DFT results

Within GGA-PBEsol, InGaScAlO6 [Cm] (-0.75% biaxial strain in the (001) plane) is found to have a calculated band gap of 2.66 eV.